Computed values

Formula	Space group	Functional	Result
InSn3Ti12	Pmmm	DFT-r2SCAN	density of electronic states at εF 0.60 per eV per atom
AlAuLa2Te5	Cmc21	r2SCAN+rVV10	cell volume per atom 30.6 Å^3/atom
Ag2Cl7Cu2	P-1	r2SCAN+U+rVV10	average Ag Bader charge 0.76 e; average Cu Bader charge 0.98 e; average Cl Bader charge -0.50 e
Hf3P4Ru4	Immm	DFT-r2SCAN	calculated Eg^SOC 0.00 eV